DFT results

| Crystal | Case | Method | Remark | Core-level O 1s binding energy (from the valence band maximum of β-Ga2O3, calibrated to one measured line) [eV] |
|---|---|---|---|---|
| amorphous SiO2 on the (010) surface of β-Ga2O3 | mean line of the regular O atoms inside the amorphous SiO2 in a stack | PBEsol ΔSCF on HSE06 geometries | one small model of the interface; includes this model's interface dipole | 530.07 |